Simulation summary

Task: estimate the r²SCAN result for La8Ir5Cu (I-4, #82).
Answer: formation energy from the elements -0.68 eV/atom

Task: estimate the r²SCAN result for TiCoPt6 (P4/mmm, #123).
Answer: ρλ along the worst axis 10.5 ×10⁻¹⁶ Ω m² and transport spin polarisation -8 %

Task: estimate the r²SCAN result for YbMgNiH4 (P213).
Answer: pressure coefficient of the band gap dE_g/dP -15.8 meV/GPa, calculated dE_g/d ln V 0.83 eV, calculated direct band gap deformation potential ∂E_g,dir/∂ln V 0.74 eV and incompressibility K 52.9 GPa

Task: estimate the r2SCAN+rVV10 result for NaInPaBr6 (P-31c).
Answer: ab-plane effective electron mass 18 m_e and m_e*[001] 30 m_e

Task: estimate the r²SCAN result for NaMg3(HAsO4)2(AsO4) (C2/c, #15).
Answer: cell volume per atom 10.9 A^3/atom

Q: What does r²SCAN give for La2Pd3Sn4Ge (P-4m2, #115)?
A: The average Bader volume of La is 24.1 Å^3, the average Bader volume of Pd is 23.1 Å^3, the average Bader volume of Sn is 23.1 Å^3 and the average Bader volume of Ge is 22.3 Å^3.

Task: estimate the r2SCAN+U result for RaNiO2 (Cmcm, #63).
Answer: density of states effective mass for electrons 5.9 m_e, N_c at 300 K 3.6e+20 cm⁻³, energy separation to the next conduction band 0.00 eV, m_h* 1.8 m_e, effective hole mass for density of states calculations 3.0 m_e and valence band effective density of states N_v at 300 K 1.3e+20 cm⁻³

Task: estimate the r²SCAN result for Sc2FeRh (P4/mmm, #123).
Answer: principal component of the electric field gradient at the rhodium site 1.39 ×10²¹ V/m² and η_Q(Rh) 0.00

Q: What does r2SCAN+rVV10 give for BaSr2S3 (Immm, #71)?
A: The VB1–VB2 splitting is 0.00 eV.

Task: estimate the HSE result for SiSe2 (silicon diselenide) (P21/c, #14).
Answer: calculated smallest direct band-gap energy E_g,dir 3.34 eV and calculated band-gap energy (incl. SOC) 3.11 eV
Experiment gives SiSe2 (phase not stated) a band gap of 2.4 eV.

Q: What does r²SCAN give for Co2CrS4 (Imma, #74)?
A: The C11 is 169 GPa, the C12 is 52.5 GPa, the C13 is 68.6 GPa, the C22 is 185 GPa, the C23 is 67.2 GPa and the C33 is 158 GPa.

Task: estimate the r²SCAN result for Pb2TeO5 (C2/c, #15).
Answer: effective mass of holes at 17° to the bc-plane normal 1.1 m_e, hole eff. mass (b direction) 1.6 m_e and hole effective mass at 17 degrees from the crystallographic c direction 3.1 m_e